r²SCAN+D4 run on C₅H₂N₃Cl in Cm finished: E_f = 0.3 eV/atom
r2SCAN run on Sr3Fe2RuO8 in P4/mmm finished: maximum local magnetic moment = 3.54 μB, magnetization = 0.00 T, Fermi-level spin polarization magnitude = 0.0 %, energy of the lowest non-ferromagnetic order relative to the ferromagnetic state = -65.6 meV per magnetic atom
r2SCAN run on H₃La₂N in R3m finished: net magnetic moment μ = 0.0 Bohr magnetons per atom
r2SCAN run on Pd₂Sb in P6̄2m finished: density ρ = 10.68 g/cm^3, decomposition energy (negative if stable) = 39 meV/atom, cohesive energy per atom = 3.99 eV/atom, D(E_F) = 0.57 per eV per atom; vs experiment: Pd2Sb (naldrettite, Cmc21): density = 10.694 g/cm³ (calculated from X-ray cell)
r2SCAN run on CdGeNa₂O₄ in Pc finished: net magnetic moment μ = 0.0 Bohr magnetons per atom
r2SCAN run on KNiO₂ in Cmcm finished: mass loss as O₂ in the first decomposition step = 3.1 %
r2SCAN run on LaRe₄Sb₁₂ in Im3̄ finished: maximum local magnetic moment = 0.52 μB, magnetization = 0.09 T, Fermi-level spin polarization magnitude = 5 %, energy of the lowest non-ferromagnetic order relative to the ferromagnetic state = 19 meV per magnetic atom
PBE run on Nb₃Ti₂ in C2/m finished: compression modulus = 139 GPa